aqueous conversion of [Mn(H2O)6]²⁺ (octahedral, sextet) to [Mn(H2O)5]²⁺ (trigonal bipyramidal, sextet), balanced by liquid water; PBE0-D3(BJ)/SMD//B3LYP-D4 with no outer waters (remark: not checked against measurements); standard Gibbs energy change at 25 °C: 15.2 kJ/mol
melt-quenched amorphous InGaZnO4 (quench rate 3 K/ps), O atom (bonded to 3 Ga and 1 Zn; to 3 Ga without the defect; 3.98 Å from the defect) at interstitial H (charge -1; as a hydroxyl; nearest metals Ga at 2.4 Å, In at 2.5 Å, Zn at 2.6 Å, In at 2.6 Å and Ga at 3.5 Å); r²SCAN (remark: not checked against measurements; a learned potential made the glass; metals trap two of the electrons, and in HSE06 such forms are almost never as stable as charge +1; includes a lasting rearrangement of the glass; without the cell's charged background, about 0.2 eV higher per unit of positive charge; with the core hole its sign may differ); initial-state O 1s binding-energy shift (relative to its element's mean in the defect-free film): 0.98 eV; initial-state O 1s binding-energy shift (relative to the same atom without the defect): -0.01 eV
F-terminated rutile GeO2(110) (terminal F: 5.6 nm⁻², bridging F: 5.6 nm⁻²); r2SCAN ΔSCF on r2SCAN+rVV10 geometries (remark: its lab check passed, but had no case like this); core-level O 1s binding energy (interior line, about 6 Å deep, from the vacuum level, calibrated to one measured line): 539.31 eV
polar orthorhombic (Pca21) HfO2 with Ce on 6.25% of the cation sites, (111) film at +2% biaxial strain, one quasi-random Hf30Ce2O64 cell, uniform polarization reversal with oxygen crossing the cation planes, through Pbcm; HSE06 on r2SCAN+rVV10 geometries (remark: not checked against measurements); switching barrier: 206.0 meV per formula unit
intermediate in the aqueous oxidation of the Si-Si bond of Si(OSiH3)(SiH3)2-SiH3 (a cluster model of silicon under its native oxide) by H2O2, 3 further explicit waters, etchant at 1 mol/L, multistep oxidation; at this point: adduct; ωB97M-V/SMD//B3LYP-D4; Si-Si Wiberg bond order (bond to the leaving group): 0.94; intrinsic atomic orbital charge on the central Si: 0.55 e; intrinsic atomic orbital charge on the leaving Si: 0.36 e
CH3-functionalized a-SiO2 with 4.1 Si-CH3 sites per nm², F atom (bonded to Si of the surface) of reacted hexafluorobutadiene (split into C5H3F5 (with CH3 from the slab, with no bond to the surface) and F (on Si)), coverage 0.69 per nm²; PBEsol ΔSCF on r2SCAN+rVV10 geometries (remark: not checked against measurements; one small patch, and a learned potential made the glass; other products may be lower); core-level F 1s binding-energy shift (relative to F bonded to C in gaseous C4F6, 1.35 Å from its heavy neighbour): -1.43 eV
Σ67 (776)[1-10] symmetric tilt grain boundary in bcc Ta; r²SCAN (remark: may depend on the cell's size); shortest Ta-Ta distance: 2.55 Å
wurtzite Al0.75Sc0.25N:O with 6.25% anion-site substitution and 2.08% of cation sites vacant for charge compensation, stress-free, one quasi-random Al35Sc12N45O3 cell; r2SCAN+rVV10 (remark: not checked against measurements); lattice constant a: 3.221 Å; lattice constant c: 4.999 Å
a-Al2O3/a-InGaZn4O7 stack, Zn atom (bonded to 4 O at 1.93 to 2.05 Å; 5.3 Å into the amorphous InGaZn4O7 from the interface) in a stack; HSE06 ΔSCF (remark: atoms' shifts narrowly missed their lab check; one small model of the interface); core-level Zn 2p binding-energy shift (relative to the mean line inside the amorphous InGaZn4O7): 0.11 eV
bare TiN(100) slab, ZrCl4 adsorbed on a full inhibitor layer of butanethiol (bound by BuSH → C4H9S* + ½ H2; 5.6 per nm²), 1.78 nm² cell; optB88-vdW//r2SCAN+rVV10 (remark: not checked against measurements; the reference layer relaxed to a lower form); molecular adsorption energy (negative if bound): -0.44 eV
gas-phase ion-pair formation e⁻ + LaCl3(OMe2) → LaCl3⁻ + Me2O⁺ + e⁻; PBE0-D3(BJ)//ωB97X-D3(BJ) (remark: not checked against measurements); thermochemical threshold energy at 0 K: 9.29 eV
amorphous multicomponent oxide with In, Ga and Zn cations in a mole ratio of 1:3:6, Zn atom (bonded to 4 O; 3.60 Å from the defect) at interstitial H (charge -1; as H on metal; nearest metals Zn at 1.6 Å, Zn at 1.6 Å, In at 2.7 Å, Zn at 3.1 Å and Zn at 3.2 Å); LAK on r2SCAN geometries (remark: such values missed their lab check; a learned potential made the glass; usually not the lowest form at this charge; includes a lasting rearrangement of the glass); quadrupole coupling C_Q of ⁶⁷Zn: -17.5 MHz
Si2N2O in non-crystalline form, reaction Si-N + NH3 → Si-NH2 + H-N of one molecule with one Si-N bond, at one 1.79 Å bond picked for a low transition state, with the attacked Si bonded to 4 N, and the leaving N to 3 Si at angles of 93° and 156° to the bond; transition-state theory on r2SCAN+rVV10 (remark: not checked against measurements; a learned potential made the glass; no tunnelling or back reaction); log10 of the prefactor in s⁻¹ (including the zero-point term, 900 °C): 13.2
Pt in place of one W atom 5.1 Å below the Si-terminated tetragonal WSi2(112) surface; RPBE on rescaled rev-vdW-DF2 geometries (remark: the same calculation in rev-vdW-DF2 missed its lab check on pure metals); substitution energy (Pt taken from solid Pt, W returned to solid W): 0.97 eV
gas-phase silylation InCp + SiH4 → In(SiH3) + CpH; CCSD(T)//ωB97X-D3(BJ) (remark: not checked against measurements; its basis overbinds saddles with such heavy atoms, so the barrier is probably too low); activation enthalpy at 298 K (from separated reactants, singlet path): 213.5 kJ/mol
La substituting for Zr paired with an O vacancy at the 180° domain wall on (100) in polar orthorhombic (Pca2₁) ZrO2, with the tetragonal pattern reversed and the polar layers in register, charge +1, defect at (0, 0, 0) and (0.25, -0.25, 0.25) of the non-polar parent's cell, 3-fold O site, one defect per 51 Å² of wall; HSE06 on r2SCAN+rVV10 geometries (remark: not checked against measurements; the wall slides freely from some places; uncorrected for its images' field, which can attract the wall); binding energy to the wall (positive if they attract): 1.560 eV
wurtzite aluminum nitride, ruthenium incorporated on the aluminum sublattice (Ru_Al), net spin 0 μB at charge +1 and 1 μB at charge 0; DD-r2SCAN; transition level above valence band (+1/0): 3.14 eV; transition level below conduction band (+1/0): 3.50 eV
gaseous Si(OMe)2(OEt)⁺, singlet, cation of: ethoxodimethoxosilicon; ωB97X-D3(BJ); Si-O distance (center to ligand): 1.563 Å; smallest O-Si-O angle: 119 degrees; largest O-Si-O angle: 121 degrees
tetragonal ZrO2 (P42/nmc), clamped to the polar phase's (101) plane at -2% biaxial strain, in its own lowest orientation; HSE06 on r2SCAN+rVV10 geometries (remark: not checked against measurements); calculated band gap: 5.7 eV
SiH-covered Si-terminated HfSi(210) surface (cell axes b < c < a), 1.07 nm² cell; rev-vdW-DF2; work function (0.9 per nm²): 4.60 eV; mean Bader charge per adsorbate (0.9 per nm²): -0.43 e; work function (3.7 per nm²): 4.38 eV; mean Bader charge per adsorbate (3.7 per nm²): -0.23 e; work function (7.5 per nm²): 4.56 eV; mean Bader charge per adsorbate (7.5 per nm²): -0.25 e
fluorine interstitial (F_i) in amorphous Ga-Zn oxide with Ga:Zn = 1:1, charge -1, as a fluoride ion, with F bonded to Ga at 1.87 Å, Zn at 2.15 Å; r²SCAN (remark: a learned potential made the glass); highest harmonic wavenumber of the defect's atoms, with the host held: 460 cm-1; Bader charge of that F: -0.79 e
*SiF3I → *SiF2I + *F on the Co/Si-terminated CoSi(100) facet; harmonic transition-state theory on RPBE//rev-vdW-DF2 (remark: the path may rise further; only an estimate, as no saddle converged); log10 of the forward rate constant in s⁻¹ (200 °C): 1.3; log10 of the forward rate constant in s⁻¹ (300 °C): 3.2; log10 of the forward rate constant in s⁻¹ (400 °C): 4.6; log10 of the backward rate constant in s⁻¹ (300 °C, per site at unit coverages): -3.4; log10 of the reaction probability per collision from the gas (300 °C): -13.1
Al2IrLi in Fm-3m, No. 225, r2SCAN structure; HSE06 + Boltzmann transport with a constant mean free path (remark: not checked against measurements); transverse orbital magnetoresistance Δρ/ρ (averaged over three axes, with field times mean free path at 100 T nm): 0.40 %; transverse orbital magnetoresistance Δρ/ρ (averaged over three axes, with field times mean free path at 1000 T nm): 15 %; longitudinal orbital magnetoresistance Δρ/ρ (averaged over three axes, with field times mean free path at 100 T nm): 0.27 %; longitudinal orbital magnetoresistance Δρ/ρ (averaged over three axes, with field times mean free path at 1000 T nm): 10 %
B13C2 in R-3m, r2SCAN structure; GGA-PBEsol; product ρλ of resistivity and mean free path (constant mean free path, along a): 24.0 ×10⁻¹⁶ Ω m²; product ρλ of resistivity and mean free path (constant mean free path, along c): 13.1 ×10⁻¹⁶ Ω m²; product ρλ of resistivity and mean free path (constant mean free path, from the conductivity's mean over directions): 18.8 ×10⁻¹⁶ Ω m²
alpha-AlF3 (01-12), 5-fold coordinated site, reaction Al(C2H5)* + F* + Zn(C2H5)2(g) → Al(C2H5)2* + ZnF(C2H5)(g) at a top Al atom (originally bonded to 5 F), 1.92 nm² cell; ωB97M-V//r2SCAN+rVV10 (remark: not checked against measurements; a state may be metastable); reaction energy of the ligand's uptake: 2.66 eV
amorphous multicomponent oxide with In, Ga and Zn cations in a mole ratio of 4:2:3, O atom (neighbours In at 2.16 Å (which has 5 O), In at 2.17 Å (6 O), In at 2.20 Å (6 O), In at 2.26 Å (6 O)), defect-free, quenched sample 2; LAK ΔSCF on r2SCAN geometries (remark: not checked against measurements; a learned potential made the glass); core-level O 1s binding-energy shift (relative to its element's mean in the defect-free film): -0.60 eV
TaSi2 (tantalum disilicide) in P6222, No. 180, titanium diffusion via vacancies, on Ta's site, paired with a vacancy of Ta; PBEsol on r2SCAN geometries (remark: the same calculation in r2SCAN missed its lab check; an upper bound); activation energy of diffusion at a fixed vacancy concentration: 5.56 eV
monoclinic (P21/c) Hf0.5Zr0.5O2 with Ti on 37.5% of the cation sites, stress-free, one quasi-random Ti12Hf10Zr10O64 cell; GGA-PBEsol (remark: not checked against measurements); shortest edge of the pseudocubic cell: 4.996 Å; middle edge of the pseudocubic cell: 5.079 Å; longest edge of the pseudocubic cell: 5.211 Å
charge-compensated Y-doped tetragonal Hf0.5Zr0.5O2 (P42/nmc) with Y on 6.25% of cation sites and vacancies on 1.56% of O sites, stress-free, one quasi-random Hf15Zr15Y2O63 cell; HSE06 on r2SCAN+rVV10 geometries (remark: not checked against measurements); highest filled level relative to the polar Pca21 phase's (aligned at the anions): -0.12 eV; lowest empty level relative to the polar Pca21 phase's (aligned at the anions): 0.80 eV
gas-phase reaction [Ge(NEtMe)2]2 → 2 Ge(NEtMe)2; a collision-limit estimate on PBE0-D3(BJ) (remark: not checked against measurements); log10 of an upper bound on the high-pressure rate constant in s⁻¹ (200 °C): 12.2
3C-SiC (F-43m) with Bi on 6.25% of the Si sites (3.0×10²¹ cm⁻³), periodic array of neutral dopants, at the undoped r2SCAN lattice, no spin-orbit coupling; HSE06 on r2SCAN geometries (remark: not checked against measurements); Fermi level above the conduction band edge (undoped host with as many electrons in rigid bands): 0.983 eV; density of states at the Fermi level (undoped host with as many electrons in rigid bands): 5.4e+21 per eV per cm³
PF5 bound to hydroxylated α-Al2O3(0001), areal density of bridging OH 15.3/nm², coverage 0.73 per nm², intact; RPBE-D3//r2SCAN+rVV10 (remark: not checked against measurements; at best metastable, as a reacted form is lower in r2SCAN+rVV10; a bond of the surface opens); adsorption energy (negative if bound): -0.96 eV